We ran r2SCAN+rVV10 on PdTe4 (space group C2/m) and found that its formation energy is -0.16 eV atom⁻¹.

We ran r2SCAN+U on YNiO(BO3) (space group P21/c) and found that its formation energy is -2.74 eV atom⁻¹.

We ran r²SCAN on TiRu₂ (space group P6₃/mmc, No. 194) and found that its formation energy is -0.23 eV atom⁻¹.

When Sn₂O₄Se (space group P2₁, No. 4) is calculated with r2SCAN+rVV10, the formation energy is -1.59 eV atom⁻¹.

We ran r²SCAN on Ba2Sc2Se5 (space group Cmcm) and found that its formation energy is -2.08 eV atom⁻¹.

When LaTa₅N₄ (space group C2/m, No. 12) is calculated with r²SCAN, the formation energy is -1.16 eV atom⁻¹.

We ran r²SCAN on Co₅Ni₂In₁₁ (space group C2, No. 5) and found that its formation energy is -0.02 eV atom⁻¹.

We ran r2SCAN+rVV10 on TaNbGe₂As₆ (space group P-1, No. 2) and found that its formation energy is -0.30 eV atom⁻¹.